Simulation summary

Task: estimate the PBE result for AlBP2 [P-4m2, #115] (remark: doubtful).
Answer: average ε∞ 9.870 and static refractive index n(0) averaged over directions 3.142